ordered Ir3In0.5Al0.5 (space group P4/mmm, no. 123), Co substitutional on Ir (next to 4 In and 8 Ir), 1 in 24 by GGA-PBEsol → substitution energy 0.15 eV
MnGaGe (space group P4/nmm, no. 129), Fe substitutional on Mn, 1 in 8 by HSE (remark: doubtful: it includes the strain energy of another functional's geometry) → substitution energy -0.05 eV
Li6S2Se (space group C2/m, no. 12), O substitutional on S, 1 in 8 by LDA (remark: doubtful: it includes the strain energy of another functional's geometry) → substitution energy -0.69 eV
SrAu2In (space group R-3m, no. 166), Pb substitutional on In, 1 in 8 by GGA-PBEsol → substitution energy 0.53 eV
La3Cu (space group Pnma, no. 62), Lu substitutional on La (15-fold site), 1 in 24 by GGA-PBEsol → substitution energy 0.05 eV
Na2LiTaS4 (space group P-42m), W substituting for Ta, 1 in 4 by AM05 → substitution energy 2.56 eV
scheelite-type strontium molybdate(VI) (space group I4_1/a, no. 88), Rh substitutional on Sr, 1 in 4 by r²SCAN → substitution energy 8.56 eV
V7Al (space group R-3m, no. 166), Zn substitutional on Al, 1 in 4 by PET-MAD-S 1.6 (machine-learned potential) → substitution energy 0.70 eV
Ta5Ti3C8 (space group C222), Nb substituting for Ti (site 2 of 2), 1 in 6 by r2SCAN+D3(BJ)-ATM+SOC (remark: doubtful: it includes the strain energy of another functional's geometry) → substitution energy 1.02 eV
BeGePAs (space group Cc), Sb substituting for P, 1 in 8 by rev-vdW-DF2 (remark: doubtful: it includes the strain energy of another functional's geometry) → substitution energy 1.09 eV
benitoite-type BaSi4O9, Bi substitutional on Si (6-fold site), 1 in 8 by LDA → substitution energy 6.68 eV
Sn5Te7 (space group P-3m1, no. 164), In substitutional on Sn (site 2 of 3), 1 in 15 by r²SCAN (remark: doubtful: it includes the strain energy of another functional's geometry) → substitution energy -0.39 eV
UPt2Sn (space group P63/mmc), In substituting for Sn, 1 in 8 by SevenNet-0 (machine-learned potential) → substitution energy -0.57 eV
Ba3ScZr2O9 (space group P-3m1, no. 164), K substitutional on Ba (site 2 of 2), 1 in 6 by TM (remark: doubtful: it includes the strain energy of another functional's geometry) → substitution energy 4.57 eV
CuBiSe2 (space group Pnma, no. 62), As substitutional on Se (4-fold site), 1 in 16 by MACE-MPA-0 (machine-learned potential) → substitution energy 0.88 eV
SrCo2Ga3 (space group Cmcm), Fe substituting for Co, 1 in 8 by r²SCAN (remark: doubtful: the cells may be in different spin or electronic states, so their differences needn't come from the stated change) → substitution energy -0.60 eV
Zn3Se2Te (space group Imm2, no. 44), I substitutional on Se, 1 in 10 by GGA-PBEsol → substitution energy 1.68 eV
Pd3Ag (space group Cmmm, no. 65), Zn substitutional on Pd (next to 4 Ag and 8 Pd), 1 in 27 by r²SCAN → substitution energy -1.20 eV
YPd5Te (space group P4/mmm, no. 123), Gd substitutional on Y, 1 in 4 by SevenNet-0 (machine-learned potential) → substitution energy 0.14 eV
V2Si2O7 (space group Fd-3m, no. 227), S substitutional on O (next to 4 V), 1 in 28 by r2SCAN+rVV10 (remark: doubtful: it includes the strain energy of another functional's geometry) → substitution energy 5.68 eV
ScOCl (scandium oxide chloride), I substitutional on Cl in a sheet, 1 in 8 by HSE → substitution energy 1.14 eV
ordered Hf0.5Zr1.5N (space group Cmmm, no. 65), Mo substitutional on Hf, 1 in 4 by GAM → substitution energy 1.51 eV
hexagonal yttrium disilicide, Ag substitutional on Y, 1 in 8 by HSE → substitution energy 3.74 eV
Sr2Zn2Sb2O (space group P6_3/mmc, no. 194), Al substitutional on Zn, 1 in 12 by PET-OMat-S (machine-learned potential) → substitution energy -0.41 eV